compound & space group & system & functional & defect formation energy [eV] \\
\hline
lutetium niobate & P2/c, monoclinic & neutral niobium vacancy (V_{Nb}), vs. pure elements, 24 atoms/cell & DFT (r2SCAN) & 17.37 \\
Ti3CN2 & P-3m1 & neutral Ti vacancy (next to 3 C and 3 N), 24-atom cell, from the pure elements & PET-OMAD-S (machine-learned potential) & 5.88 \\
Li₂AuGe & F4̄3m, cubic & neutral gold-on-lithium antisite defect (Au_{Li}) (next to 4 Ge and 4 Li), vs. pure elements, 32 atoms/cell & DFT (PBE) & 0.90 \\
TiPtSi2 & Pm & neutral Pt vacancy (next to 4 Pt and 6 Si), 32-atom cell, from the pure elements & PET-OMAD-S (machine-learned potential) & 1.99 \\